crystal & case & functional & remark & result \\
\hline
F on O's site in amorphous InGaZnO4 & at an O site originally bonded to Ga at 1.86 Å, Ga at 1.90 Å, Zn at 2.06 Å, In at 2.29 Å & HSE06 (relaxed in HSE06) & a learned potential made the glass; not checked against measurements; one site in one model & reaction energy for filling the oxygen vacancy with ½F$_2$ (charge state 0 → +1, Fermi level at the CBM, negative if favorable) -4.44 eV; reaction energy for filling the oxygen vacancy with ½F$_2$ (charge state +2 → +1, Fermi level at the CBM, negative if favorable) -4.12 eV \\
substitutional N on the O site in amorphous In-Ga-O (In:Ga = 1:5) & on a host O site, original nearest neighbours Ga (1.82 Å), Ga (1.85 Å) and In (2.13 Å) & r²SCAN & a learned potential made the glass; not checked against measurements, and a related check on crystals missed; one site in one model & reaction energy for filling the oxygen vacancy with ½N$_2$ (charge state 0 → -1, Fermi level at the CBM, negative if favorable) -0.30 eV; reaction energy for filling the oxygen vacancy with ½N$_2$ (charge state +2 → -1, Fermi level at the CBM, negative if favorable) -1.79 eV \\
substitutional F on the O site in amorphous In-Ga-O (In:Ga = 2:1) & on a fourfold-coordinated O site with In neighbors at 2.08, 2.14, 2.15 and 2.40 Å in the defect-free host & HSE06 & a learned potential made the glass; not checked against measurements; one site in one model & reaction energy for filling the oxygen vacancy with ½F$_2$ (charge state 0 → +1, Fermi level at the CBM, negative if favorable) -4.79 eV; reaction energy for filling the oxygen vacancy with ½F$_2$ (charge state +2 → +1, Fermi level at the CBM, negative if favorable) -4.45 eV \\
substitutional Cl on the O site in amorphous Ga-Zn-O (Ga:Zn = 1:5) & on a host O site, original nearest neighbours Ga (1.82 Å), Ga (1.84 Å) and Zn (1.98 Å) & HSE06 & a learned potential made the glass; not checked against measurements; one site in one model & reaction energy for filling the oxygen vacancy with ½Cl$_2$ (charge state 0 → +1, Fermi level at the CBM, negative if favorable) -1.58 eV; reaction energy for filling the oxygen vacancy with ½Cl$_2$ (charge state +2 → +1, Fermi level at the CBM, negative if favorable) -1.86 eV \\
substitutional Cl on the O site in amorphous In-Zn-O (In:Zn = 1:3) & site: O, original bond lengths: O–Zn 1.92 and 2.15 Å, O–In 2.17 and 2.43 Å & r²SCAN & a learned potential made the glass; not checked against measurements; one site in one model & reaction energy for filling the oxygen vacancy with ½Cl$_2$ (charge state 0 → +1, Fermi level at the CBM, negative if favorable) -2.11 eV; reaction energy for filling the oxygen vacancy with ½Cl$_2$ (charge state +2 → +1, Fermi level at the CBM, negative if favorable) -1.59 eV \\
F on O's site in amorphous In-Ga-Zn oxide (In:Ga:Zn = 2:3:1) & at an O site originally bonded to Ga at 1.86 Å, Ga at 2.06 Å, In at 2.20 Å, In at 2.23 Å & HSE06 (relaxed in HSE06) & a learned potential made the glass; not checked against measurements; one site in one model & reaction energy for filling the oxygen vacancy with ½F$_2$ (charge state 0 → +1, Fermi level at the CBM, negative if favorable) -4.03 eV; reaction energy for filling the oxygen vacancy with ½F$_2$ (charge state +2 → +1, Fermi level at the CBM, negative if favorable) -4.54 eV \\
Cl on O's site in amorphous In-Ga oxide (In:Ga = 1:2) & at an O site originally bonded to Ga at 1.83 Å, In at 2.06 Å, In at 2.15 Å & DD-PBE0 & a learned potential made the glass; not checked against measurements; one site in one model & reaction energy for filling the oxygen vacancy with ½Cl$_2$ (charge state 0 → +1, Fermi level at the CBM, negative if favorable) -0.61 eV; reaction energy for filling the oxygen vacancy with ½Cl$_2$ (charge state +2 → +1, Fermi level at the CBM, negative if favorable) -1.82 eV \\
substitutional Cl on the O site in amorphous In-Zn-O (In:Zn = 2:1) & on a fourfold-coordinated O site with In neighbors at 2.05, 2.10, 2.20 and 2.34 Å in the defect-free host & DD-PBE0 & a learned potential made the glass; not checked against measurements; one site in one model; includes a lasting rearrangement of the glass & reaction energy for filling the oxygen vacancy with ½Cl$_2$ (charge state 0 → +1, Fermi level at the CBM, negative if favorable) -1.83 eV; reaction energy for filling the oxygen vacancy with ½Cl$_2$ (charge state +2 → +1, Fermi level at the CBM, negative if favorable) -0.70 eV \\
N_O defect in a-In-Ga-Zn-O with a cation ratio of In:Ga:Zn = 2:1:1 & 3-fold O site, pre-defect bonds to In of 2.02/2.06/2.12 Å & HSE06 (relaxed in HSE06) & a learned potential made the glass; not checked against measurements, and a related check on crystals missed; one site in one model & reaction energy for filling the oxygen vacancy with ½N$_2$ (charge state 0 → -1, Fermi level at the CBM, negative if favorable) 1.65 eV; reaction energy for filling the oxygen vacancy with ½N$_2$ (charge state +2 → -1, Fermi level at the CBM, negative if favorable) 1.07 eV \\
F_O defect in a-In-Ga-Zn-O with a cation ratio of In:Ga:Zn = 4:2:3 & on a fourfold-coordinated O site with In neighbors at 2.09, 2.19, 2.24 and 2.28 Å in the defect-free host & HSE06 & a learned potential made the glass; not checked against measurements; one site in one model & reaction energy for filling the oxygen vacancy with ½F$_2$ (charge state +2 → +1, Fermi level at the CBM, negative if favorable) -4.13 eV \\
N_O defect in a-In-Ga-Zn-O with a cation ratio of In:Ga:Zn = 5:1:6 & on a fourfold-coordinated O site with Zn (1.94, 1.97, 2.03 Å) and In (2.10 Å) neighbors in the pristine host & HISS & a learned potential made the glass; not checked against measurements, and a related check on crystals missed; one site in one model & reaction energy for filling the oxygen vacancy with ½N$_2$ (charge state 0 → -1, Fermi level at the CBM, negative if favorable) 0.53 eV; reaction energy for filling the oxygen vacancy with ½N$_2$ (charge state +2 → -1, Fermi level at the CBM, negative if favorable) 0.45 eV \\
N_O defect in a-In-Ga-Zn-O with a cation ratio of In:Ga:Zn = 1:3:2 & originally fourfold-coordinated O site, 1.84 Å to Ga, 1.98 Å to Zn, 2.01 Å to Ga, 2.16 Å to Zn & r²SCAN & a learned potential made the glass; not checked against measurements, and a related check on crystals missed; one site in one model & reaction energy for filling the oxygen vacancy with ½N$_2$ (charge state 0 → -1, Fermi level at the CBM, negative if favorable) -0.42 eV; reaction energy for filling the oxygen vacancy with ½N$_2$ (charge state +2 → -1, Fermi level at the CBM, negative if favorable) -0.16 eV \\
O-site N dopant in a-Ga$_2$O$_3$ & on a fourfold-coordinated O site with Ga neighbors at 1.86, 1.94, 2.05 and 2.08 Å in the defect-free host & HSE06 (relaxed in HSE06) & a learned potential made the glass; not checked against measurements, and a related check on crystals missed; one site in one model & reaction energy for filling the oxygen vacancy with ½N$_2$ (charge state 0 → -1, Fermi level at the CBM, negative if favorable) -0.61 eV; reaction energy for filling the oxygen vacancy with ½N$_2$ (charge state +2 → -1, Fermi level at the CBM, negative if favorable) -1.87 eV \\
F on O's site in amorphous In-Zn oxide (In:Zn = 5:1) & at an O site originally bonded to In at 2.06 Å, In at 2.13 Å, In at 2.24 Å & HSE06 (relaxed in HSE06) & a learned potential made the glass; not checked against measurements; one site in one model & reaction energy for filling the oxygen vacancy with ½F$_2$ (charge state 0 → +1, Fermi level at the CBM, negative if favorable) -4.84 eV \\
F_O defect in a-In-Ga-Zn-O with a cation ratio of In:Ga:Zn = 1:1:2 & on the O site with neighbors Zn (1.94 Å), Zn (2.00 Å), In (2.12 Å) and Ga (2.14 Å) in the pristine host & r²SCAN & a learned potential made the glass; not checked against measurements; one site in one model; includes a lasting rearrangement of the glass & reaction energy for filling the oxygen vacancy with ½F$_2$ (charge state 0 → +1, Fermi level at the CBM, negative if favorable) -4.33 eV; reaction energy for filling the oxygen vacancy with ½F$_2$ (charge state +2 → +1, Fermi level at the CBM, negative if favorable) -5.00 eV \\
N on O's site in amorphous In-Ga-Zn oxide (In:Ga:Zn = 2:1:3) & at an O site originally bonded to Zn at 1.89 Å, In at 2.05 Å, In at 2.12 Å & HSE06 & a learned potential made the glass; not checked against measurements, and a related check on crystals missed; one site in one model & reaction energy for filling the oxygen vacancy with ½N$_2$ (charge state 0 → -1, Fermi level at the CBM, negative if favorable) 1.50 eV; reaction energy for filling the oxygen vacancy with ½N$_2$ (charge state +2 → -1, Fermi level at the CBM, negative if favorable) 1.84 eV \\